First-principles data

With SCAN, we obtain for Sc3YIn2Al3N9 in P31m, #157 (remark: doubtful: it includes the strain energy of another functional's geometry) an energy of mixing from ScInAlN3 and ScYAlN3 in the P3m1 structure of -14.85 meV/atom.